Calculated properties

Fe₃Si [Fm3̄m]
functional: r²SCAN
elongation of the equilibrium crystal shape: 1
flatness of the equilibrium crystal shape: 1
area-weighted mean surface energy from the Wulff construction: 2.22 J m-2
nanoparticle formation energy (size 5 nm): -0.013 eV/atom
Wadell sphericity of the Wulff polyhedron: 0.97

AlGa₃O₆ [R3̄]
functional: r²SCAN
elongation of the equilibrium crystal shape: 1
flatness of the equilibrium crystal shape: 1.39
area-weighted mean surface energy from the Wulff construction: 1.48 J m-2
nanoparticle formation energy (size 5 nm): -2.256 eV/atom

As₄Cs₂In₂K₂Mg [Pbcm]
functional: r2SCAN+rVV10
elongation of the equilibrium crystal shape: 2.4
flatness of the equilibrium crystal shape: 1.16
area fraction of the dominant facet family in the Wulff shape: 31 %
area-weighted mean surface energy from the Wulff construction: 0.31 J m-2
nanoparticle formation energy (size 5 nm): -0.583 eV/atom
Wadell sphericity of the Wulff polyhedron: 0.84

Pb2HfO4 [I4/mmm]
functional: r²SCAN
elongation of the equilibrium crystal shape: 1
flatness of the equilibrium crystal shape: 3.79
area fraction of the dominant facet family in the Wulff shape: 60 %
nanoparticle formation energy (size 5 nm): -2.207 eV/atom

Pt₃Th [P6₃/mmc]
functional: r²SCAN
elongation of the equilibrium crystal shape: 1
flatness of the equilibrium crystal shape: 1.05
area fraction of the dominant facet family in the Wulff shape: 32 %
area-weighted mean surface energy from the Wulff construction: 1.56 J m-2
nanoparticle formation energy (size 5 nm): -0.919 eV/atom
Wadell sphericity of the Wulff polyhedron: 0.94

N₅Ta₄ [I4/m]
functional: r²SCAN
elongation of the equilibrium crystal shape: 1
flatness of the equilibrium crystal shape: 1.02
area fraction of the dominant facet family in the Wulff shape: 60 %
area-weighted mean surface energy from the Wulff construction: 1.60 J m-2
nanoparticle formation energy (size 5 nm): -1.108 eV/atom
Wadell sphericity of the Wulff polyhedron: 0.83

CsN₅Sc₂Zr₂ [P6₃/mmc]
functional: r²SCAN
elongation of the equilibrium crystal shape: 1
area fraction of the dominant facet family in the Wulff shape: 87 %
area-weighted mean surface energy from the Wulff construction: 0.38 J m-2

V [Im-3m]
functional: r²SCAN
elongation of the equilibrium crystal shape: 1
flatness of the equilibrium crystal shape: 1
area-weighted mean surface energy from the Wulff construction: 2.69 J m-2
nanoparticle formation energy (size 5 nm): 0.273 eV/atom
Wadell sphericity of the Wulff polyhedron: 0.98
expt.: mean surface energy = 2.5 J/m² (bcc)

Ge₆Y₅ [Cmmm]
functional: r²SCAN
elongation of the equilibrium crystal shape: 1.15
flatness of the equilibrium crystal shape: 1.04
area-weighted mean surface energy from the Wulff construction: 0.89 J m-2
nanoparticle formation energy (size 5 nm): -0.701 eV/atom
Wadell sphericity of the Wulff polyhedron: 0.91

Pd₄Pt₄Sn [I4/mmm]
functional: r²SCAN
elongation of the equilibrium crystal shape: 1.02
flatness of the equilibrium crystal shape: 1
area fraction of the dominant facet family in the Wulff shape: 57 %
area-weighted mean surface energy from the Wulff construction: 1.59 J m-2
nanoparticle formation energy (size 5 nm): -0.046 eV/atom
Wadell sphericity of the Wulff polyhedron: 0.94

Rb2Mg3Mo6O16 [P63/mmc]
functional: r²SCAN
remark: with most of the surface rearranged
elongation of the equilibrium crystal shape: 1
flatness of the equilibrium crystal shape: 2.79
area fraction of the dominant facet family in the Wulff shape: 59 %
area-weighted mean surface energy from the Wulff construction: 0.74 J m-2
nanoparticle formation energy (size 5 nm): -2.204 eV/atom
Wadell sphericity of the Wulff polyhedron: 0.76

Cs₂HgSe₄Sn [P4₂/mcm]
functional: r2SCAN+rVV10
remark: with most of the surface rearranged
elongation of the equilibrium crystal shape: 1.46
flatness of the equilibrium crystal shape: 1
area-weighted mean surface energy from the Wulff construction: 0.30 J m-2
nanoparticle formation energy (size 5 nm): -0.803 eV/atom
Wadell sphericity of the Wulff polyhedron: 0.91

Zr3Al3C5 [P63/mmc]
functional: r²SCAN
elongation of the equilibrium crystal shape: 1
flatness of the equilibrium crystal shape: 1.12
area fraction of the dominant facet family in the Wulff shape: 54 %
area-weighted mean surface energy from the Wulff construction: 2.10 J m-2
nanoparticle formation energy (size 5 nm): -0.470 eV/atom